Computed values

Calculations on a recoiling Ga atom in GaN (P63mc) (wurtzite structure, bonded to 4 N, 192-atom cell at 0 K, kicked along [-0.73 1 -0.27 -0.28], 43° from pointing at a bonded neighbour, on a line that passes 1.0 Å from the N atom 3.6 Å ahead) with r2SCAN molecular dynamics (remark: not checked against measurements; the damage is inferred, as a replacement chain ran right across the periodic cell; from the kinematics of one head-on collision with a free atom) yield a minimum H ion energy to give the threshold recoil (for any lasting damage) of 1050 eV, a minimum He ion energy to give the threshold recoil (for any lasting damage) of 287 eV, a minimum B ion energy to give the threshold recoil (for any lasting damage) of 127 eV, a minimum F ion energy to give the threshold recoil (for any lasting damage) of 87.7 eV, a minimum Ar ion energy to give the threshold recoil (for any lasting damage) of 63.7 eV and a minimum As ion energy to give the threshold recoil (for any lasting damage) of 59.1 eV.